Computed values

Crystal  Space group  System  Functional  Result
normal spinel Mg2TiO4  -  gap: G0W0  the Bethe-Salpeter equation (on r²SCAN's bands)  binding energy of the lowest singlet exciton by the Bethe-Salpeter equation 1.934 eV; height of the first bright exciton above the lowest singlet 128 meV; separation of the lowest singlet from the first that isn't dark 128 meV; total oscillator strength of the first bright exciton 1.31 per nm³; best-polarised oscillator strength of the first bright exciton 1.3 per nm³; height of the lowest singlet exciton above the lowest triplet 255.6 meV
Cs2SiF6  Fm-3m, cubic  -  the Bethe-Salpeter equation (on r²SCAN's bands)  binding energy of the lowest singlet exciton by the Bethe-Salpeter equation 1.707 eV; height of the first bright exciton above the lowest singlet 460 meV; total oscillator strength of the first bright exciton 7.74 per nm³; best-polarised oscillator strength of the first bright exciton 7.7 per nm³; height of the lowest singlet exciton above the lowest triplet 212.6 meV
Mg4ZnO5  R-3m, rhombohedral  -  the Bethe-Salpeter equation (on r²SCAN's bands)  binding energy of the lowest singlet exciton by the Bethe-Salpeter equation 0.673 eV; height of the first bright exciton above the lowest singlet 609 meV; height of the lowest singlet exciton above the lowest triplet 103.6 meV
Y(OH)2F  P-1  gap: HSE06  the Bethe-Salpeter equation (on r²SCAN's bands)  binding energy of the lowest singlet exciton by the Bethe-Salpeter equation 1.365 eV; height of the first bright exciton above the lowest singlet 159 meV; total oscillator strength of the first bright exciton 1.50 per nm³; best-polarised oscillator strength of the first bright exciton 4.5 per nm³; height of the lowest singlet exciton above the lowest triplet 63.5 meV